Computed values

Compound & Symmetry & System & Theory & Result \\
\hline
Ta4Ga3Al & #25 & +0.5% uniaxial strain along [001] & MACE-MPA-0 (machine-learned potential) & strain energy Es 0.220 meV per atom; axial stress under uniaxial loading (tensile positive) 0.859 GPa \\
In4Al2P3Sb2As & #146 & -2.25% biaxial strain in the (10-10) plane & r2SCAN & strain energy Es 10.47 meV per atom; mean in-plane normal stress in the tension-positive convention -2.733 GPa \\
TiFe4In & F-43m & +0.8% biaxial strain in the (111) plane & MACE-MPA-0 (machine-learned potential) & strain energy Es 1.473 meV per atom; mean in-plane normal stress in the tension-positive convention 2.147 GPa \\
NbW4Mo5 & P4/mmm & +1% uniaxial strain along [001] & PET-MAD-S 1.6 (machine-learned potential) & strain energy Es 1.234 meV per atom; axial stress under uniaxial loading (tensile positive) 2.546 GPa \\